AuInMoS4 in P2_1, #4 by r2SCAN+rVV10 => density 5.64 g/cm³, energy above competing phases 89 meV/atom, cohesive energy 4.16 eV/atom
Nb3CrZn2C in Fd-3m, #227 by GGA-PBEsol => density 8.12 g/cm³, energy above competing phases 105 meV/atom, states at Fermi level 0.63 per eV per atom